DFT results

Q: What does PET-OMat-S (machine-learned potential) give for HfZr2TiSi4 (Pm) (+1% biaxial strain in the (001) plane)?
A: The volume is 17.1 Å³/atom.